Calculated properties

According to TPSS, Ta₂Se₃ (tantalum selenide) in P2₁/m, monoclinic (+1.5% strain applied along the [100] axis) has a density of states within about 0.2 eV of the Fermi level of 0.418 states/eV per atom.